Computed values

Calculations on a freestanding nanowire (growth direction [110], diameter 1.31 nm) of cubic CoAl (cobalt aluminide) (space group Pm3̄m, cubic) (longitudinal transport at 300 K, one 48-atom Al₂₄Co₂₄ unit per period) with RPBE on rescaled PBEsol geometries (remark: not checked against measurements; the k-mesh may miscount a channel) yield a ballistic conductance (Fermi level shifted by -0.2 eV) of 7.70 G₀, a ballistic conductance (Fermi level shifted by -0.1 eV) of 6.94 G₀, a ballistic conductance (Fermi level shifted by +0.1 eV) of 7.45 G₀ and a ballistic conductance (Fermi level shifted by +0.2 eV) of 8.40 G₀.

Calculations on a freestanding nanowire (growth direction [100], diameter 1.21 nm) of cubic Rh (rhodium) (space group Fm3̄m, cubic) (32 atoms/cell, 300 K, I ∥ wire axis) with DFT (r2SCAN) (remark: not checked against measurements; magnetic here, unlike the bulk, perhaps spuriously; functionals differ widely on its moments) yield a ballistic conductance of 13.3 G₀, a ballistic conductance per cross-sectional area of 0.889 ×10¹⁵ S/m², a ratio to the bulk's ballistic conductance per area of 0.374, a ratio to the bulk's conductivity (at the same constant relaxation time) of 0.144 and a share of the ballistic conductance in the majority spin channel of 54 %.

Calculations on a free-standing 0.64 nm diameter [100] nanowire of PtSi (space group Pnma) (12 atoms per repeat, as Pt6Si6, 300 K, current along the wire) with PBEsol on rescaled r2SCAN geometries (remark: not checked against measurements; partly reconstructed from the ideal cut; gapped, so only thermal carriers conduct and the value is very unsure) yield a ballistic conductance of 0.0101 G₀, a ballistic conductance per cross-sectional area of 0.0024 ×10¹⁵ S/m², a ratio to the bulk's ballistic conductance per area of 0.0054 and a ratio to the bulk's conductivity (at the same constant relaxation time) of 0.0012.

Calculations on a freestanding nanowire (growth direction [100], diameter 0.57 nm) of tetragonal Mo₂N (dimolybdenum nitride) (space group I4₁/amd, tetragonal) (longitudinal transport at 300 K, one 9-atom Mo₆N₃ unit per period) with DFT (r2SCAN) (remark: not checked against measurements; partly reconstructed from the ideal cut; magnetic here, unlike the bulk, perhaps spuriously) yield a ballistic conductance (Fermi level shifted by -0.2 eV) of 0.847 G₀, a ballistic conductance (Fermi level shifted by -0.1 eV) of 0.276 G₀, a ballistic conductance (Fermi level shifted by +0.1 eV) of 0.425 G₀ and a ballistic conductance (Fermi level shifted by +0.2 eV) of 1.34 G₀.

Calculations on a freestanding nanowire (growth direction [110], diameter 2.66 nm) of cubic Al (aluminum) (space group Fm3̄m, cubic) (99 atoms/cell, 300 K, I ∥ wire axis) with RPBE on rescaled r2SCAN geometries (remark: not checked against measurements; the k-mesh may miscount a channel) yield a ballistic conductance of 68.2 G₀, a ballistic conductance per cross-sectional area of 0.914 ×10¹⁵ S/m², a ratio to the bulk's ballistic conductance per area of 0.634 and a ratio to the bulk's conductivity (at the same constant relaxation time) of 0.446.

With DFT (r2SCAN), we obtain for a freestanding nanowire (growth direction [001], diameter 1.91 nm) of tetragonal CuAl₂ (copper dialuminide) (space group I4/mcm, tetragonal) (longitudinal transport at 300 K, one 96-atom Al₆₄Cu₃₂ unit per period) (remark: not checked against measurements; the k-mesh may miscount a channel) a ballistic conductance (Fermi level shifted by -0.2 eV) of 18.8 G₀, a ballistic conductance (Fermi level shifted by -0.1 eV) of 21.4 G₀, a ballistic conductance (Fermi level shifted by +0.1 eV) of 26.0 G₀ and a ballistic conductance (Fermi level shifted by +0.2 eV) of 26.5 G₀.

With DFT (r2SCAN), we obtain for a freestanding nanowire (growth direction [001], diameter 0.45 nm) of orthorhombic Ru2 Si1 (space group Pnma, orthorhombic) (longitudinal transport at 300 K, one 9-atom Ru₆Si₃ unit per period) (remark: not checked against measurements; partly reconstructed from the ideal cut; magnetic here, unlike the bulk, perhaps spuriously; gapped, so only thermal carriers conduct and the value is very unsure; a lower magnetic state may have been missed) a ballistic conductance of 0.0827 G₀, a ballistic conductance per cross-sectional area of 0.0405 ×10¹⁵ S/m², a ratio to the bulk's ballistic conductance per area of 0.0747 and a ratio to the bulk's conductivity (at the same constant relaxation time) of 0.0407.

Calculations on a freestanding nanowire (growth direction [001], diameter 0.78 nm) of tetragonal TiAl (titanium aluminide) (space group P4/mmm, tetragonal) (indices of the four-atom cell, 12 atoms per repeat, as Al6Ti6, 300 K, current along the wire) with RPBE on rescaled r2SCAN geometries (remark: not checked against measurements; very sensitive to the Fermi level) yield a ballistic conductance of 1.92 G₀, a ballistic conductance per cross-sectional area of 0.307 ×10¹⁵ S/m², a ratio to the bulk's ballistic conductance per area of 0.429, a ratio to the bulk's conductivity (at the same constant relaxation time) of 0.234 and a share of the ballistic conductance in the better-conducting spin channel of 50 %.

With PBEsol on rescaled r2SCAN geometries, we obtain for a freestanding nanowire (growth direction [111], diameter 0.44 nm) of cubic RhAl (rhodium aluminide) (space group Pm3̄m, cubic) (longitudinal transport at 300 K, one 6-atom Al₃Rh₃ unit per period) (remark: not checked against measurements; its moments gain little, and may vanish with more k-points) a ballistic conductance (Fermi level shifted by -0.2 eV) of 1.39 G₀, a ballistic conductance (Fermi level shifted by -0.1 eV) of 1.73 G₀, a ballistic conductance (Fermi level shifted by +0.1 eV) of 2.08 G₀ and a ballistic conductance (Fermi level shifted by +0.2 eV) of 2.00 G₀.

Calculations on a freestanding nanowire (growth direction [001], diameter 0.79 nm) of orthorhombic TiSi₂ (titanium disilicide) (space group Fddd, orthorhombic) (bulk lattice parameters ordered a < b < c, periodic unit Ti₁₀Si₂₀ with 30 atoms, at 300 K, I ∥ wire axis) with RPBE on rescaled r2SCAN geometries (remark: not checked against measurements; partly reconstructed from the ideal cut; gapped, so only thermal carriers conduct and the value is very unsure) yield a ballistic conductance of 0.259 G₀, a ballistic conductance per cross-sectional area of 0.0399 ×10¹⁵ S/m², a ratio to the bulk's ballistic conductance per area of 0.0755 and a ratio to the bulk's conductivity (at the same constant relaxation time) of 0.0128.

Calculations on a freestanding nanowire (growth direction [100], diameter 1.25 nm) of tetragonal NbAs (niobium arsenide) (space group I4₁md, tetragonal) (longitudinal transport at 300 K, one 24-atom Nb₁₂As₁₂ unit per period) with PBEsol + non-self-consistent spin-orbit coupling on rescaled r2SCAN geometries (remark: not checked against measurements; partly reconstructed from the ideal cut; functionals differ widely on its moments; its moments gain little, and may vanish with more k-points) yield a ballistic conductance of 3.75 G₀, a ballistic conductance per cross-sectional area of 0.241 ×10¹⁵ S/m², a ratio to the bulk's ballistic conductance per area of 5.19 and a ratio to the bulk's conductivity (at the same constant relaxation time) of 2.02.

With PBEsol on rescaled r2SCAN geometries, we obtain for a freestanding nanowire (growth direction [101̄0], diameter 0.97 nm) of hexagonal WC (tungsten carbide) (space group P6̄m2, hexagonal) (longitudinal transport at 300 K, one 36-atom W₁₈C₁₈ unit per period) (remark: not checked against measurements; a slightly lower magnetic state may exist) a ballistic conductance (Fermi level shifted by -0.2 eV) of 3.36 G₀, a ballistic conductance (Fermi level shifted by -0.1 eV) of 1.86 G₀, a ballistic conductance (Fermi level shifted by +0.1 eV) of 3.81 G₀ and a ballistic conductance (Fermi level shifted by +0.2 eV) of 2.50 G₀.

Calculations on a freestanding nanowire (growth direction [110], diameter 1.21 nm) of cubic Al1 Ir1 (space group Pm3̄m, cubic) (longitudinal transport at 300 K, one 36-atom Al₁₈Ir₁₈ unit per period) with DFT (r2SCAN) (remark: not checked against measurements; magnetic here, unlike the bulk, perhaps spuriously; functionals differ widely on its moments) yield a ballistic conductance of 8.19 G₀, a ballistic conductance per cross-sectional area of 0.556 ×10¹⁵ S/m², a ratio to the bulk's ballistic conductance per area of 1.82, a ratio to the bulk's conductivity (at the same constant relaxation time) of 1.05 and a share of the ballistic conductance in the majority spin channel of 43 %.

With RPBE on rescaled r2SCAN geometries, we obtain for a free-standing 0.99 nm diameter [100] nanowire of NbP (space group I41md) (16 atoms per repeat, as Nb8P8, 300 K, current along the wire) (remark: not checked against measurements; another spin state competes) a ballistic conductance of 3.74 G₀, a ballistic conductance per cross-sectional area of 0.374 ×10¹⁵ S/m², a ratio to the bulk's ballistic conductance per area of 6.03, a ratio to the bulk's conductivity (at the same constant relaxation time) of 2.65 and a share of the ballistic conductance in the majority spin channel of 71 %.

Calculations on a freestanding nanowire (growth direction [0001], diameter 0.79 nm) of hexagonal Pd₂Si (palladium silicide) (space group P6̄2m, hexagonal) (longitudinal transport at 300 K, one 12-atom Pd₈Si₄ unit per period) with PBEsol + non-self-consistent spin-orbit coupling on rescaled r2SCAN geometries (remark: not checked against measurements; very sensitive to the Fermi level) yield a ballistic conductance (Fermi level shifted by -0.2 eV) of 1.79 G₀, a ballistic conductance (Fermi level shifted by -0.1 eV) of 3.19 G₀, a ballistic conductance (Fermi level shifted by +0.1 eV) of 1.42 G₀ and a ballistic conductance (Fermi level shifted by +0.2 eV) of 1.01 G₀.

Calculations on a freestanding nanowire (growth direction [100], diameter 0.82 nm) of cubic RuAl (ruthenium aluminide) (space group Pm3̄m, cubic) (longitudinal transport at 300 K, one 12-atom Al₆Ru₆ unit per period) with DFT (r2SCAN) (remark: not checked against measurements; magnetic here, unlike the bulk, perhaps spuriously; functionals differ widely on its moments) yield a ballistic conductance of 5.51 G₀, a ballistic conductance per cross-sectional area of 0.800 ×10¹⁵ S/m², a ratio to the bulk's ballistic conductance per area of 0.632, a ratio to the bulk's conductivity (at the same constant relaxation time) of 0.609 and a share of the ballistic conductance in the majority spin channel of 55 %.

With PBEsol + non-self-consistent spin-orbit coupling on rescaled r2SCAN geometries, we obtain for a freestanding nanowire (growth direction [110], diameter 0.6 nm) of cubic Mo (molybdenum) (space group Im3̄m, cubic) (8 atoms/cell, 300 K, I ∥ wire axis) (remark: not checked against measurements; functionals differ widely on its moments; the k-mesh may miscount a channel) a ballistic conductance of 4.68 G₀, a ballistic conductance per cross-sectional area of 1.31 ×10¹⁵ S/m², a ratio to the bulk's ballistic conductance per area of 1.07 and a ratio to the bulk's conductivity (at the same constant relaxation time) of 0.232.

Calculations on a free-standing 0.45 nm diameter [100] nanowire of Cu (space group Fm-3m) (5 atoms per repeat, 300 K, current along the wire) with RPBE on rescaled r2SCAN geometries (remark: not checked against measurements; very sensitive to the Fermi level) yield a ballistic conductance (Fermi level shifted by -0.2 eV) of 1.03 G₀, a ballistic conductance (Fermi level shifted by -0.1 eV) of 1.02 G₀, a ballistic conductance (Fermi level shifted by +0.1 eV) of 2.91 G₀ and a ballistic conductance (Fermi level shifted by +0.2 eV) of 3.03 G₀.

Calculations on a freestanding nanowire (growth direction [110], diameter 1.65 nm) of tetragonal WSi₂ (tungsten disilicide) (space group I4/mmm, tetragonal) (longitudinal transport at 300 K, one 72-atom W₂₄Si₄₈ unit per period) with PBEsol on rescaled r2SCAN geometries (remark: not checked against measurements; functionals differ widely on its moments; its moments gain little, and may vanish with more k-points; the k-mesh may miscount a channel) yield a ballistic conductance of 4.88 G₀, a ballistic conductance per cross-sectional area of 0.178 ×10¹⁵ S/m², a ratio to the bulk's ballistic conductance per area of 1.29 and a ratio to the bulk's conductivity (at the same constant relaxation time) of 0.269.

With PBEsol + non-self-consistent spin-orbit coupling on rescaled r2SCAN geometries, we obtain for a freestanding nanowire (growth direction [110], diameter 0.8 nm) of cubic Al1 Pt1 (space group P2₁3, cubic) (longitudinal transport at 300 K, one 24-atom Al₁₂Pt₁₂ unit per period) (remark: not checked against measurements) a ballistic conductance of 2.86 G₀, a ballistic conductance per cross-sectional area of 0.441 ×10¹⁵ S/m², a ratio to the bulk's ballistic conductance per area of 2.21 and a ratio to the bulk's conductivity (at the same constant relaxation time) of 1.22.

Calculations on a freestanding nanowire (growth direction [0001], diameter 0.76 nm) of hexagonal MoP (molybdenum phosphide) (space group P6̄m2, hexagonal) (longitudinal transport at 300 K, one 10-atom Mo₅P₅ unit per period) with PBEsol + non-self-consistent spin-orbit coupling on rescaled r2SCAN geometries (remark: not checked against measurements; functionals differ widely on its moments; run without spin, though it may be magnetic) yield a ballistic conductance of 3.62 G₀, a ballistic conductance per cross-sectional area of 0.627 ×10¹⁵ S/m², a ratio to the bulk's ballistic conductance per area of 0.828 and a ratio to the bulk's conductivity (at the same constant relaxation time) of 0.518.

With PBEsol + non-self-consistent spin-orbit coupling on rescaled r2SCAN geometries, we obtain for a free-standing 1.07 nm diameter [110] nanowire of RhSi (space group P213) (46 atoms per repeat, as Rh23Si23, 300 K, current along the wire) (remark: not checked against measurements) a ballistic conductance (Fermi level shifted by -0.2 eV) of 1.07 G₀, a ballistic conductance (Fermi level shifted by -0.1 eV) of 1.35 G₀, a ballistic conductance (Fermi level shifted by +0.1 eV) of 1.45 G₀ and a ballistic conductance (Fermi level shifted by +0.2 eV) of 1.13 G₀.

With DFT (r2SCAN), we obtain for a freestanding nanowire (growth direction [110], diameter 0.63 nm) of cubic NiSi₂ (nickel disilicide) (space group Fm3̄m, cubic) (longitudinal transport at 300 K, one 9-atom Ni₃Si₆ unit per period) (remark: not checked against measurements) a ballistic conductance of 4.83 G₀, a ballistic conductance per cross-sectional area of 1.22 ×10¹⁵ S/m², a ratio to the bulk's ballistic conductance per area of 2.21 and a ratio to the bulk's conductivity (at the same constant relaxation time) of 2.80.

With PBEsol on rescaled r2SCAN geometries, we obtain for a free-standing 1.22 nm diameter [0001] nanowire of Ru (space group P63/mmc) (37 atoms per repeat, 300 K, current along the wire) (remark: not checked against measurements; functionals differ widely on its moments; the k-mesh may miscount a channel; another spin state competes) a ballistic conductance of 11.1 G₀, a ballistic conductance per cross-sectional area of 0.739 ×10¹⁵ S/m², a ratio to the bulk's ballistic conductance per area of 0.436, a ratio to the bulk's conductivity (at the same constant relaxation time) of 0.112 and a share of the ballistic conductance in the majority spin channel of 51 %.